Computed values

Task: estimate the r2SCAN+rVV10 result for monoclinic K₃GePo₃ (C2/c, #15).
Answer: magnetic moment 0.00 μB/atom